Calculated properties

Crystal, System, Theory, Remark, Result
the aqueous oxidation of the Si-Si bond of Si(OH)3-SiF3 (a cluster model of silicon) by peracetic acid, "3 further explicit waters, etchant at 1 mol/L, multistep oxidation", r²SCAN-D4/SMD//B3LYP-D4, this method missed its lab check; the change with temperature is unreliable, "log10 of the Eyring rate per bond in s⁻¹ (80 °C, 1 mol/L of etchant) 9.4"
aqueous cleavage of the Si-Si bond of Si(OH)3-SiH2CH3 (a cluster model of carbon-doped silicon) by water, "pure water, 3 explicit water molecules added, via the associative pathway", r²SCAN-D4/SMD//B3LYP-D4, this method missed its lab check; the change with temperature is unreliable, "log10 of the Eyring rate per bond in s⁻¹ (80 °C, in pure water) -5.7; log10 of the Eyring rate per bond in s⁻¹ (160 °C, in pure water) -4.0"
"breaking of the Mo-O bond in a cluster model of MoO3, MoO2(OH)-OMoO2OH, on reaction with OH⁻ in the aqueous phase", "hydrolysis, 1 extra explicit water, 1 M etchant", ωB97M-V/C-PCM//B3LYP-D4, "this method missed its lab check; the change with temperature is unreliable; the metal has fewer neighbors than in many solids, so may react far more easily than its film; the metal may hold too few waters; with so few waters the barrier may be far off; ωB97M-V's barriers on metals are below measured ones; forms with a further bridge, which can be much lower, were left out", "log10 of the Eyring rate per bond in s⁻¹ (80 °C, 1 mol/L of etchant) 12.9"
acid attack by aqueous H3O⁺ on the silicon nitride model cluster Si(NH2)3-NH2 with hydrolysis of its Si–N bond, "2 added explicit waters, c(etchant) = 1 mol/L, along the associative path", r²SCAN-D4/SMD//B3LYP-D4, this method missed its lab check; the change with temperature is unreliable; ωB97M-V's Si-N barriers are far below those from measured etch rates, "log10 of the Eyring rate per bond in s⁻¹ (80 °C, 1 mol/L of etchant) 7.4; log10 of the Eyring rate per bond in s⁻¹ (160 °C, 1 mol/L of etchant) 8.7"
breaking of the Hf–O bond of cluster Hf(OH)3–OZr(OH)3 (model of doped or mixed HfO2) by OH⁻ ions in water, "reactants plus 3 explicit H2O, etchant conc. 1 M, hydrolysis route", LC-ωPBE-D3(BJ)/SMD//B3LYP-D4, "this method missed its lab check; the change with temperature is unreliable; the metal has fewer neighbors than in many solids, so may react far more easily than its film; the metal may hold too few waters; ωB97M-V's barriers on metals are below measured ones; forms with a further bridge, which can be much lower, were left out", "log10 of the Eyring rate per bond in s⁻¹ (80 °C, 1 mol/L of etchant) 3.4"
"Ge-H bond oxidation by H2O2 with HF in aqueous solution, GeH2(SiH3)-H cluster model of SiGe", "3 more explicit waters, c(etchant) = 1 mol/L, etchant preassembled, oxidation in one step", LC-ωPBE-D3(BJ)/SMD//B3LYP-D4, "this method missed its lab check; the change with temperature is unreliable; B3LYP-D4 and ωB97M-V disagree, so the saddle may be misplaced; ωB97M-V's barriers for Ge and SiGe are far above those from measured etch rates", "log10 of the Eyring rate per bond in s⁻¹ (80 °C, 1 mol/L of preassociated etchant) -13.8"
cleavage of the Sc–O bond by aqueous F⁻ in the ScF2(H2O)-OSc(OH)2(H2O) cluster model of Sc2O3, "3 additional explicit H₂O, etchant at 1 mol L⁻¹, path starting with binding of the new group at the metal center", ωB97M-V/C-PCM//B3LYP-D4, "this method missed its lab check; the change with temperature is unreliable; the metal has fewer neighbors than in many solids, so may react far more easily than its film; the metal may hold too few waters; ωB97M-V's barriers on metals are below measured ones; forms with a further bridge, which can be much lower, were left out", "log10 of the Eyring rate per bond in s⁻¹ (80 °C, 1 mol/L of etchant) 4.6"
"Si-Si scission of SiH2(NH2)-SiH3 by HF, aqueous phase, Si-rich SiN_x cluster model", "3 added explicit waters, c(etchant) = 1 mol/L, along the associative path", DLPNO-CCSD(T)/CBS//B3LYP-D4 plus ωB97M-V/SMD solvation, "this method missed its lab check; the change with temperature is unreliable; probably overstates the barrier, as another protonated group would leave first", "log10 of the Eyring rate per bond in s⁻¹ (80 °C, 1 mol/L of etchant) -1.1"